Computed values

Na9ScMo6O24 (R-3) / r²SCAN / hole effective mass mh* in the (001) plane 28 m_0 / hole effective mass along [001] 23 m_0
KVCl5 (Imm2) / r2SCAN+U+rVV10 / electron m* (∥ a) 6.4 m_0 / electron mass parallel to the b-axis 18 m_0